Computed values

| crystal | space group | case | functional | remark | result |
|---|---|---|---|---|---|
| gaseous Ru(allyl)Cl(CO) | - | name: (allyl)(carbonyl)chlororuthenium | binary-encounter-Bethe (BEB) theory on G0W0 levels//ωB97X-D3(BJ) | not checked against measurements | total cross section for ionization by electron impact at 10 eV 0.325 Å²; total cross section for ionization by electron impact at 12 eV 1.39 Å²; total cross section for ionization by electron impact at 15 eV 3.72 Å²; total cross section for ionization by electron impact at 20 eV 8.00 Å²; total cross section for ionization by electron impact at 30 eV 14.2 Å²; total cross section for ionization by electron impact at 50 eV 19.3 Å² |
| hydroxylated wurtzite ZnO(0001) surface with 5.6 OH per nm² in bridge sites | - | N atom (in C8H21N2Sn; bonded to 2 C and Sn, and to Zn of the surface; one of 2 alike) of the adsorbed product of the step O-H* + Sn(tBu)(NMe2)3 → O-Sn(tBu)(NMe2)2* + HNMe2, coverage 0.92 per nm² | r2SCAN+rVV10 | the slab has an unscreened polarization field; the product may have lower forms | length of the N–C bond 1.46 Å; length of the N–Sn bond 2.20 Å; bond length between adsorbate N and surface Zn 2.08 Å; height above the topmost non-hydrogen atom of the adsorbate-free surface 0.8 Å |
| HfO$_2$ | Pca2$_1$, No. 29 | titanium-oxygen pair ($\mathrm{Ti_{Hf}}$–$\mathrm{O_{i}}$), charge -1, spin 1/2, about C1 symmetry, nucleus: Hf with 8 O at 2.05 to 2.39 Å, 4.37 Å from the atom with the most spin | r2SCAN on HSE06 geometries | this charge is never the stable one; the electron may be partly the host's own; the isotropic part lacks core polarization | isotropic hyperfine coupling constant of ¹⁷⁷Hf -0.06 MHz; ¹⁷⁷Hf anisotropic hyperfine parameter b (A∥ = a + 2b) 2.44 MHz |
| clean Rh(111) surface | - | Ti atom (bonded to 4 Br, and to 4 Rh of the surface) of intact adsorbed TiBr4, coverage 1.01 per nm² | r2SCAN on r2SCAN+rVV10 geometries | partly dissociated, with a bond stretched by over 18% | ground-state q$_{Bader}$(Ti) 1.55 e; final-state Bader charge of Ti, including the core-hole charge 1.21 e; adsorbate's uptake of Bader electrons in response to core ionisation (overstates the charge transfer) 1.21 |
| AlN | - | sulfur-zinc pair ($\mathrm{S_{N}}$–$\mathrm{Zn_{Al}}$), charge 0, atom: Al with 3 N at 1.86 Å and 1 S at 2.23 Å, 2.2 Å from the defect | r2SCAN | - | Al Bader charge q (ground state) 2.40 e; change in Al Bader charge relative to the perfect crystal -0.01 e |
| Zn-Si co-doped wurtzite Al$_{0.75}$Sc$_{0.25}$N with 4.17% Zn and 4.17% Si on the cation sites | - | stress-free, one quasi-random Al32Sc12Si2Zn2N48 cell, uniform polarization reversal through the layered hexagonal structure | r2SCAN+rVV10 | - | mean anion displacement between the two polarization states, relative to the cations 1.093 Å; path-averaged effective charge of an anion -3.01 e |
| GaP | - | tantalum substitutional on gallium ($\mathrm{Ta_{Ga}}$), net spin 0 μB at charge +2 and 1 μB at charge +1 | HISS | this method missed its lab check | charge-state transition level (+/2+) referenced to the VBM 0.34 eV; charge-state transition level (+/2+) under the CBM 2.20 eV |
| bare hexagonal La$_2$O$_3$(0001) | - | ordered monolayer of the phosphonic acid C6H7O3P (R-PO(OH)2 → RPO3H* + H*, R = phenyl, H* on a surface anion), 4.99 molecules per nm², 2 per cell | rev-vdW-DF2 | not checked against measurements; protons moved, so the layer isn't quite the equation's product; includes a rearrangement of the surface | reaction energy per molecule relative to the uncoated surface and gas-phase molecules (negative = favorable) -2.84 eV; SAM formation energy per area vs the unfunctionalized surface and gas-phase precursor (favorable when negative) -14.2 eV/nm² |
| bare Ir(111) surface | - | ordered monolayer of the thiol C11H24S (R-SH → RS* + ½ H2, R = undecyl), 3.93 molecules per nm², 1 per cell | r2SCAN+rVV10 on rev-vdW-DF2 geometries | not checked against measurements | substrate work function before coating 5.63 eV |
| dissociation of adsorbed HCO into CH* and O* on Ni-terminated δ-Ni$_2$Si(100) (lattice parameters b < a < c) bearing 15.3 Si atoms per nm² | - | 1.05 nm² cell | rev-vdW-DF2 | this method missed its lab check on clean surfaces' barriers | activation energy from the adsorbed reactant 0.63 eV; E$_{TS}$ − E(separately adsorbed products) 2.48 eV; transition-state destabilisation relative to the clean surface, both energies referenced to the gas (positive = less stable) -0.90 eV |
| bare monoclinic ZrO2(-111) | - | ordered monolayer of the carboxylic acid C7H5F9O2 (R-COOH → RCOO* + H*, R = 1H,1H,2H,2H-perfluorohexyl, H* on a surface anion), 2.25 molecules per nm², 1 per cell | rev-vdW-DF2 | this kind of calculation missed its lab check | molecular layer thickness, taken as the vertical distance from the uncoated surface's top atom to the layer's top atom, H not counted 6.8 Å |
| reactant complex of the gas-phase ligand exchange Ni(dmap)2 + AlH3 → NiH(dmap) + AlH2(dmap) | - | singlet; dmap: 1-dimethylamino-2-propoxide | ωB97X-D3(BJ) | spin-contaminated | distance between the Ni and O atoms whose bond is broken in the reaction 1.97 Å; nickel-oxygen bond order from Mayer analysis for the bond that the reaction breaks 0.87; distance between the Al and H atoms whose bond is broken in the reaction 1.65 Å; aluminum-hydrogen bond order from Mayer analysis for the bond that the reaction breaks 0.78; Ni–H separation for the bond created by the reaction 2.08 Å; bond order (Mayer) of the Ni–H bond formed on going from reactants to products 0.21 |